First-principles data

formula  space group  case  method  result
VOBr2  Immm  AFM, alternating (110) planes  DFT-LDA  largest atomic spin magnetic moment 0.872 Bohr magnetons
Ta4SnC2Se  P-6m2  +1.5% strain applied along the [1-100] axis  DFT (PBEsol)  mean atomic volume 15.0 Å³ per atom
Na2Se5  C2/m  -  B1WC  calculated smallest valence-to-conduction band gap at the same k-point 1.437 eV
rutile MgF2  -  -3% (001) biaxial strain, out-of-plane dimension fixed  r2SCAN meta-GGA  lowest zone-center optical phonon frequency (negative if imaginary) 23.42 cm⁻¹
NiCu2Al4  Cmmm  -  HSEsol  incompressibility 132 GPa
Ta2MoO8  Cmm2  (100) plane strained biaxially by +0.8%  DFT (PBEsol)  mean atomic volume 14.0 Å³ per atom
α-CdIn2Se4  -  lattice fixed to that of MgIn2Se4  r2SCAN meta-GGA  incompressibility 38 GPa
Sn2SBr2  R-3m  -  BEEF-vdW  C13 10.06 GPa; C33 21.16 GPa; C44 4.73 GPa; Poisson's ratio (Voigt–Reuss–Hill average) 0.304